First-principles data

Crystal; Space group; System; Method; Remark; Result
BaIr2; P4132; -; DFT-r2SCAN; -; "calculated density 11.30 g/cm³; energy relative to competing phases -153 meV per atom; energy of cohesion 5.79 eV per atom; DOS at EF 0.55 per eV per atom"
ZnCu4; I4/mmm, tetragonal; (105) face; r2SCAN+rVV10; -; work function 4.91 eV
Hf2ON2; P1; -; r2SCAN+rVV10; -; B0 231 GPa
RuZrTe; F-43m, cubic; (110) face; DFT-r2SCAN; -; E_vac − E_VBM 3.84 eV
W3V2O14; Pmmn, orthorhombic; (001) face; band alignment in G0W0 (on r2SCAN's bands); -; "G0W0 ionization potential 8.79 eV; EA (G0W0, most stable surface) 6.63 eV"
GaCuCs2P2; P42/m, tetragonal; -; DFT-r2SCAN; -; electronic contribution to the dielectric constant from r2SCAN 6.80
Zr2Ta3; P42/mnm; no spin; DFT-r2SCAN; -; volume 19.9 Å³/atom
AlIn2RbCs2Se6; C2, monoclinic; -; r2SCAN+rVV10; -; magnetic moment per atom 0.00 μB/atom
Sc2Nb5C5; P-1; -; DFT-r2SCAN; -; "calculated density 6.39 g/cm³; energy relative to competing phases 50 meV per atom; energy of cohesion 7.19 eV per atom; DOS at EF 0.43 per eV per atom"
Ga2S3; C2221, orthorhombic; -; DD-RSH-CAM with spin-orbit coupling; -; computed difference between the lowest direct and fundamental band gaps (E_dir − Eg) in DD-RSH-CAM 0.00 eV
RbPt2RhSe6; P-31m; -; r2SCAN+rVV10; -; enthalpy of formation -0.63 eV per atom
FeNiSr4Ge2O12; P4/mmm, tetragonal; -; DFT-r2SCAN; the magnetic order is undecided; "largest site-resolved magnetic moment 2.78 μ_B; μ_0M_s 0.21 T; abs(P(EF)) 17 %; energy of the lowest non-ferromagnetic order relative to the ferromagnetic state 4 meV per magnetic atom"
gamma-brass Zn11Co2; -; (100) face; DFT-r2SCAN; -; work function 4.43 eV
Cd3TeSeS; P3m1, trigonal; -; r2SCAN+rVV10; -; volume 29.2 Å³/atom
cubic Ti3Zn2O8; -; -; r2SCAN+U; -; B0 140 GPa
Al12Ga4SiAs15; I-43m, cubic; -; DFT-r2SCAN; -; enthalpy of formation -0.52 eV per atom